Simulation summary

We ran r2SCAN+U on V3Cu2Ca3O12 (No. 142) and found that its dNN(V–O) is 1.71 Å, its dNN(Cu–O) is 2.06 Å and its dNN(Ca–O) is 2.40 Å. We ran r2SCAN+rVV10 on IrCdRbCl6 (No. 149) and found that its B/G is 2.61, its speed of longitudinal sound waves is 2.92 km/s, its sound velocity vT (shear mode) is 1.47 km/s, its average speed of sound is 1.65 km/s, its θD is 160 K and its minimal lattice thermal conductivity (k_min) is 0.35 W m⁻¹ K⁻¹.